First-principles data

GAM gives ordered Mg0.2Cd0.4Zn0.4S (space group #8) (remark: doubtful: it includes the strain energy of another functional's geometry) a formation energy from the elements of -0.7 eV per atom.
r2SCAN predicts that ordered Ge0.125Si0.875 (space group #8) has a lattice parameter along the a axis of 12.81 Å, a cell length b of 3.866 Å, a c of 6.691 Å and a lattice angle β of the conventional cell of 100.0 degrees.
MACE-MPA-0 (machine-learned potential) gives the neutral point defect V_N (5-fold site) in TaZr3Hf3N8 (space group #166) (supercell size: 30 atoms, reference: pure elements) an E_form of 3.3 eV.
PBEsol predicts that a (010) film of Al2Ga3NP4 (ca. 8 Å thick, in the ordered crystal's own setting) has an electron affinity χ of 4.1 eV.
PBEsol gives the neutral point defect V_In (site 5 of 6) in In6PAs4Sb (space group #156) (36-atom host supercell) (remark: doubtful: the moment doesn't fit the electron count, so bands are partly filled on this k-mesh) a net spin magnetisation per cell of 0.554 μ_B and a highest spin moment of any atom of 0.088 μ_B.
LDA gives the point defect Ni_Au (next to 6 Ga and 3 Sc) in GaAuSc (space group #157) (site fraction 1/9) a near-Fermi-level density of states (DOS, window half-width ≈ 0.4 eV) of 0.376 states/eV per atom.
r2SCAN gives InGdMg (space group #189) (remark: doubtful: the average over energy may be far from the value at the Fermi level itself, and can even change the other way) a near-Fermi-level density of states (DOS, window half-width ≈ 0.4 eV) of 0.339 states/eV per atom and a spin polarisation in the vicinity of the Fermi level of 20.89 %.
ωB97X gives the neutral point defect V_Au in AuCuRb2Cl6 (space group #139) (40-atom host supercell) (remark: doubtful) a theoretical widest gap in the density of states around E_F of 4.308 eV and a theoretical E_LUMO − E_HOMO of 4.308 eV.
PBEsol predicts that Sc substituting for Fe in FeSi2 (space group P4/mmm) (12.5% Sc) has a near-Fermi-level density of states (DOS, window half-width ≈ 0.4 eV) of 0.493 states/eV per atom, a spin polarisation in the vicinity of the Fermi level of 11.14 %, a net spin magnetisation per cell of 2.175 μ_B and a highest spin moment of any atom of 0.370 μ_B.
r2SCAN gives Nb5Ta4 (space group #139) a near-Fermi-level density of states (DOS, window half-width ≈ 0.2 eV) of 1.364 states/eV per atom.
r²SCAN+SOC gives the point defect Lu_Sc in ZnSc2La (space group #123) (site fraction 1/16) (remark: doubtful: it includes the strain energy of another functional's geometry) a substitution energy of 0.0 eV.
r2SCAN gives Ni4Ru5CoRh2 (space group #8) a volume of 13 Å3/atom.
AM05 gives the neutral point defect V_Sc (site 1 of 4) in AlIn2Sc4N7 (space group #8) (42-atom host supercell) (remark: doubtful: the moment doesn't fit the electron count, so bands are partly filled on this k-mesh) a theoretical widest gap in the density of states around E_F of 1.627 eV and a theoretical E_LUMO − E_HOMO of 0.000 eV.
LDA gives the neutral point defect V_Sb (site 3 of 3) in Al3GaIn2Sb6 (space group #115) (24-atom host supercell) a theoretical E_LUMO − E_HOMO of 0.000 eV.
PBEsol gives PtCaAs(11-20) (space group #187) (thickness t = 10.5 Å) a near-Fermi-level density of states (DOS, window half-width ≈ 0.2 eV) of 0.438 states/eV per atom.
mBEEF predicts that CoRuZrSc (space group #99) has a near-Fermi-level density of states (DOS, window half-width ≈ 0.2 eV) of 0.400 states/eV per atom, an average v_F of 4.587 10⁵ m/s and a spin polarisation in the vicinity of the Fermi level of 29.96 %.
BEEF-vdW predicts that the neutral point defect V_N (next to 3 Ge and 1 Si) in ZrGe4SiN8 (space group #160) (28-atom host supercell) has a theoretical E_LUMO − E_HOMO of 0.000 eV.
TM gives chromium gallium carbide MAX phase (space group #194) a near-Fermi-level density of states (DOS, window half-width ≈ 0.4 eV) of 0.873 states/eV per atom.
r²SCAN+D3(BJ) predicts that Ge substituting for O (4-fold site) in Sr3SiO5 (space group P4/ncc) (1 in 20) has a substitution energy of 8.7 eV.
r2SCAN gives the neutral point defect V_Ba in Mg2BaS3 (space group #71) (30-atom host supercell) a highest spin moment of any atom of 0.196 μ_B.
PBEsol predicts that InCrHf2(110) (space group #123) (thickness t = 4.6 Å) (remark: doubtful: the cells may be in different spin or electronic states, so their differences needn't come from the stated change) has an E_vac − E_F of 4.2 eV.
HSE06 gives sodium tin tribromide (NaSnBr3) (space group #36) a CBM effective mass of 0.57 m_e.
PBEsol gives the point defect Pb_Sn (site 2 of 3) in Sn4TiPd3La2 (space group #21) (site fraction 1/12) a near-Fermi-level density of states (DOS, window half-width ≈ 0.4 eV) of 0.578 states/eV per atom.
HSE12s predicts that the neutral point defect V_Rh (5-fold site) in Rh6ZrGe4 (space group #187) (33-atom host supercell) has a near-Fermi-level density of states (DOS, window half-width ≈ 0.4 eV) of 0.311 states/eV per atom.
HSE06 gives MnP-type RhSb(001) (thickness t = 6.3 Å) a theoretical band gap of 0.0 eV.
HSE06 predicts that the point defect Ir_Ta in TaLaBa2O6 (space group #148) (site fraction 1/4) has a theoretical widest gap in the density of states around E_F of 2.227 eV, a theoretical E_LUMO − E_HOMO of 1.400 eV, a net spin magnetisation per cell of 2 μ_B and a highest spin moment of any atom of 1.095 μ_B.
SG4 predicts that the neutral point defect V_Sn (site 5 of 5) in ordered Sn0.3125Ge0.125Si0.5625 (space group #1) (supercell size: 32 atoms, reference: pure elements) (remark: doubtful: it includes the strain energy of another functional's geometry) has an E_form of 1.1 eV.
PBEsol predicts that a neutral Mo vacancy (next to 6 Se) in WMo3Se7Te (space group Pm) (24-atom cell, from the pure elements) (remark: doubtful: it includes the strain energy of another functional's geometry) has an E_form of 4.9 eV.
LDA gives the point defect I_Se in a sheet of Bi2S2Se (site fraction 1/7) an E_vac − E_F of 5.1 eV.
HSE06 predicts that γ-magnesium orthogermanate has a theoretical widest gap in the density of states around E_F of 5.236 eV and a theoretical E_LUMO − E_HOMO of 5.236 eV. In experiments on Mg2GeO4 (spinel, Fd-3m), the optical gap is 5.1 eV (film, spectroscopic ellipsometry).
LDA predicts that a neutral Ti-on-Si antisite in TiNi2Si2 (space group I4/mmm) (25-atom cell, from the pure elements) (remark: doubtful: it includes the strain energy of another functional's geometry) has an E_form of 2.0 eV.
PBEsol predicts that the (11-20) surface of LiTaO2 (space group P63/mmc) (7.2 Å film) has a surface energy γ of 2.5 J/m^2.